Calculated properties

compound & space group & case & observed & functional & remark & result \\
\hline
ordered Si0.5Ge0.25Sn0.25 & P-4m2, No. 115 & [001] axis strained uniaxially by -3% & - & DFT-PBEsol & without LO-TO splitting & maximum zone-center phonon frequency (no LO-TO splitting) 372 cm^-1 \\
ordered ZnS0.5Se0.5 & R3m, No. 160 & - & - & MACE-MPA-0 (machine-learned potential) & - & mean atomic volume 22.0 A^3/atom \\
LaYTi2O6 & I-42m, No. 121 & - & - & MACE-MPA-0 (machine-learned potential) & - & E_form -3.32 eV atom⁻¹ \\
ordered Mg0.5Zn0.5Sc2O4 & F-43m, No. 216 & uniaxial [001] strain of +2.4%, laterally clamped & - & DFT-PBEsol & - & orientationally averaged effective hole mass (harmonic average) 1.149 m_0; strain-induced change in total energy 4.524 meV atom⁻¹; uniaxial normal stress (compression negative) 5.470 GPa \\
ordered Si0.1Ge0.9 & R3m, No. 160 & - & - & DFT-PBEsol & - & E_form 0.01 eV atom⁻¹ \\
NbZr3N4 & Cmmm, No. 65 & [001]–[100] shear strain: +4.5% & - & DFT-PBE & - & ⟨d_NN⟩ 2.222 Å; shortest Zr–neighbor distance in the first coordination shell 2.225 Å; longest Zr bond length in the first coordination shell 2.333 Å \\
GeGaSbS4 & R3m, No. 160 & - & - & MACE-MPA-0 (machine-learned potential) & doubtful: it includes the strain energy of another functional's geometry & E_form -0.30 eV atom⁻¹ \\
MnGaAlS4 & - & nanosheet & - & DFT-PBEsol & doubtful & work function 3.74 eV \\
tantalum phosphide (TaP) & P6_3/mmc, No. 194 & under 5 GPa & TaP (I41md) at ambient pressure: density 11.1 g/cm³ (given as specific gravity) & DFT-PBE & - & cell length a 3.262 Å; lattice constant c 6.709 Å; volumetric mass density 11.38 g cm⁻³; ⟨d_NN⟩ 2.522 Å; shortest P–neighbor distance in the first coordination shell 2.522 Å; longest P bond length in the first coordination shell 2.522 Å \\
Cu2NiO4 & Imma & -0.5% biaxial strain in the (001) plane & - & PW91 & - & density of states within about 0.4 eV of the Fermi energy 0.695 states/eV per atom; strain-induced change in total energy 0.166 meV atom⁻¹; average in-plane stress (σ_xx + σ_yy)/2 (tensile > 0) -0.709 GPa \\
CoSi2 & P6/mmm & - & - & WC & - & magnetic moment per atom 0.00 Bohr magnetons per atom \\
GdCuGa4 & Cmcm, No. 63 & - & - & PBE+U & - & cell length a 4.129 Å; lattice constant b 15.80 Å; lattice constant c 6.746 Å \\